SCAN run on orthorhombic Li4ZnCdGe2S8 (Amm2) (remark: doubtful: it includes the strain energy of another functional's geometry) finished: excess enthalpy over a mechanical mixture of I-42m Li2CdGeS4 and I-42m Li2ZnGeS4 = 5.581 meV atom⁻¹